DFT results

Pd-Au-Cu-Sn compound Pd$_{4}$AuCuSn$_{2}$ in Pmmm, No. 47 by PET-OMat-S (machine-learned potential) → ΔE$_{f}$ -0.37 eV atom⁻¹
Zr$_{4}$InGaC$_{2}$ (zirconium indium gallium carbide) in R$\bar{3}$m, No. 166 by hybrid DFT (HSE06) → ΔE$_{f}$ -0.85 eV atom⁻¹